r²SCAN gives a Zr dopant on a Nb site in Cs$_5$Nb$_2$S$_4$Cl$_9$ (#71) (1 in 4) a net μ$_{spin}$ per cell of 1 μB and a maximum local spin moment of 0.590 μB.
r²SCAN gives the (10-10) surface of Ag5Se (P-62m) (17.5 Å film) a WF of 5.08 eV.
r2SCAN+D4 predicts that a 2D slab of AsO$_2$ (arsenic dioxide) (#62) (1 layer) has an E$_{vac}$ − E$_{CBM}$ of 4.71 eV.
r2SCAN+SOC predicts that Sc2TeSe (P-6m2) has a calculated band gap of 0.00 eV.
HSE06 predicts that an As dopant on a P site in wurtzite-derived Mg$_2$PN$_3$ (12.5% As) has an a-axis length of 9.741 Å, a cell length b of 5.656 Å, a c-axis lattice parameter of 4.745 Å, an average of the 4 shortest interatomic distances from the doping site of 1.774 Å and a relative variation of the volume per atom of 1.364 %.
MACE-MPA-0 (machine-learned potential) predicts that a neutral Mn vacancy in MnPdP (P4/nmm) (24-atom cell, from the pure elements) has a formation enthalpy of 1.08 eV.
r²SCAN gives a F dopant on a N site in Ti$_2$ZnN (#194) (1 in 8) a DOS within ~0.4 eV of E$_F$ of 0.508 states/eV per atom.
HSE06 gives the (100) surface of Nb$_2$Fe (#140) (9.0 Å film) a WF of 3.35 eV.